DFT results

When the (411) face of tetragonal titanium tungsten germanide Ti4WGe3 [I4/mcm, tetragonal] is calculated with DFT-r2SCAN, the E_vac − EF is 4.01 eV.
When the (0001) surface of Zn2Ti3Nb2N4 [R-3m] is calculated with RPBE (remark: on (0001), C next to Zn, O to Nb and Zn), the RPBE energy of CO2 fragments coadsorbed on neighboring sites is 0.62 eV.
We ran r²SCAN+rVV10 on tetragonal Mo-Tc-Sn compound Mo7Tc2Sn [P4/nmm, tetragonal] and found that its E_form is 0.03 eV per atom.
We ran DFT-r2SCAN on trigonal ZnSi2N2 [P-3m1, trigonal] and found that its net magnetization is 0.00 μB per atom.
We ran r²SCAN+rVV10 on the (112) face of tetragonal Pt-Ni-Al compound Pt2NiAl [I4/mmm, tetragonal] and found that its surface energy γ is 2.02 J/m2.
When tetragonal Hf3SeS [P4/nmm, tetragonal] is calculated with r²SCAN+D4, the average volume per atom is 20.0 Å^3/atom.
We ran DFT-HSE06 on rhombohedral lithium bismuth tantalum oxide Li2BiTaO6 [R3, rhombohedral] and found that its theoretical band gap is 3.11 eV.
When Pr7In3O2 [Cmmm] is calculated with DFT-r2SCAN, the E_form is -1.36 eV per atom.
We ran DFT-HSE06 on rhombohedral thallium lanthanum telluride TlLaTe2 [R-3m, rhombohedral] and found that its theoretical minimum direct energy gap is 2.18 eV and its theoretical fundamental gap including spin–orbit effects is 1.23 eV.
We ran DFT-r2SCAN on CsCl-type YIr (remark: the magnetic order is undecided) and found that its largest atomic magnetic moment is 0.22 Bohr magnetons, its volume magnetization μ0M is 0.00 T, its absolute spin polarisation at the Fermi level is 0.00 % and its energy of the lowest non-ferromagnetic order relative to the ferromagnetic state is -3 meV per magnetic atom.
We ran r²SCAN+rVV10 on a H_i center in rhombohedral lead yttrium telluride Pb6YTe7 [R-3, rhombohedral] and found that its change in total magnetization of the cell upon insertion of one H atom is 0.00 Bohr magnetons.
When rhombohedral lithium hafnium chloride Li2HfCl6 [R-3, rhombohedral] is calculated with r²SCAN+D3, the theoretical minimum vertical gap of the isolated monolayer minus its band gap is 0.05 eV, the depth of the highest occupied state below the vacuum level in an isolated layer is 8.52 eV, the work function difference ΔΦ between the two faces of a free-standing layer is 0.00 eV, the theoretical band gap shift of the free-standing single layer relative to the bulk is 0.23 eV and the areal magnetization of an isolated monolayer is 0 μB per nm².